AM05 predicts that L12 Ni3Si has a density of electronic states g(E) within roughly 0.4 eV on either side of the Fermi level of 0.642 states/eV per atom.
PET-OMat-S (machine-learned potential) gives SeSn (110) (I4/m) (t_film = 12.1 Å) an E_surf of 0.1 J/m^2.
GGA-PBEsol gives Bi2CsF7 (100) (Cmmm) (t_film = 7.3 Å) an IP of 6.6 eV.
r²SCAN predicts that Cs2F5NbORb (100) (I4mm) (t_film = 9.9 Å) has a theoretical bandgap of 0.0 eV.
HSE12s predicts that Cu4GaY5 (110) (P4/mmm) (t_film = 4.9 Å) (remark: doubtful) has a density of electronic states g(E) within roughly 0.2 eV on either side of the Fermi level of 0.936 states/eV per atom.
GGA-PBEsol predicts that substitutional zinc on the magnesium site (site 1 of 3) in AlCa6Mg5 (C2/m) (substitution level 1/10) has a substitution energy of -0.1 eV.
r²SCAN gives a neutral titanium-on-yttrium antisite in Mg6TiY (P4/mmm) (simulation box of 32 atoms) an avg. 1NN radial relaxation around the defect (+ outward, − inward) of -0.091 Å and a largest host-atom relaxation distance of 0.100 Å.
GGA-PBEsol predicts that CuGaMn (P63/mmc) has an aggregate shear-wave velocity VS of 2.943 km s⁻¹ and a Debye temperature ΘD from the average sound velocity of 418.5 K.